- diamond cubic Si (Fd-3m), B on Si's site next to N on Si's site, charge -1, spin 1/2, about C3v symmetry, nucleus: Si with 4 Si at 2.36 to 2.39 Å, 8.16 Å from the atom with the most spin, mean of 6 alike: r2SCAN on HSE06 geometries (remark: sensitive to the k-mesh; rough, as it's sensitive to the k-mesh; the isotropic part lacks core polarization) ²⁹Si Fermi contact term -6.15 MHz, silicon-29 dipolar hyperfine coupling constant (A∥ − A_iso)/2 -0.13 MHz